{"compound": "CaRu2O6 (calcium ruthenium oxide)", "space_group": "Pnma", "method": "r2SCAN and HSE06", "highest polar longitudinal frequency [cm-1]": 807}
{"compound": "defect chalcopyrite HgGa2Te4", "method": "r2SCAN and r2SCAN+rVV10", "highest polar longitudinal frequency [cm-1]": 225}
{"compound": "Mg3V2O8 (magnesium vanadium oxide)", "space_group": "R-3m", "method": "r²SCAN", "highest polar longitudinal frequency [cm-1]": 950}
{"compound": "Y6Al2SiS14", "space_group": "P3", "method": "r²SCAN", "highest polar longitudinal frequency [cm-1]": 551}